First-principles data

K$_{2}$Mn$_{3}$S$_{4}$ [P2/c, no. 13], neutral hydrogen interstitial defect, 36 atoms per supercell, pure elements as reference by PET-OMat-S (machine-learned potential) (remark: not the ground state) → E$_{f}$ 0.35 eV
HfAuAg, (110) film, about 8 Å thick, with Cu for the outermost Ag by HSE06 hybrid DFT → work function 4.35 eV
MgRh4Al3 [P4/mmm], neutral Rh-on-Al antisite (site 2 of 3), 32-atom cell by DFT (PBEsol) → N(E) within ~0.4 eV of E$_{F}$ 0.360 states/eV per atom
1T-HfS$_{2}$ [P$\bar{3}$m1, no. 164], zinc substituting for hafnium, 1 of 9 replaced by DFT-LDA (remark: doubtful: it includes the strain energy of another functional's geometry) → substitution energy E$_{sub}$ 5.65 eV
VMo$_{2}$C$_{2}$ (11$\bar{2}$0) [R$\bar{3}$m, no. 166], d$_{slab}$ = 8.9 Å by PET-OMat-S (machine-learned potential) → surface energy γ 2.79 J/m²
HgGeF$_{6}$ [R$\bar{3}$, no. 148], neutral germanium on the mercury site, 32 atoms per supercell, pure elements as reference by DFT-LDA (remark: doubtful: it includes the strain energy of another functional's geometry) → E$_{f}$ -1.89 eV
WReS$_{4}$ [Pmmn, no. 59], 2D slab, layer count 3 by r2SCAN+rVV10 → cleavage energy E$_{cl}$ 0.43 J/m²
IrNiCu$_{2}$Ag$_{3}$ [Cm, no. 8] by HSE06 hybrid DFT → calculated band gap E$_{g}$ 0.00 eV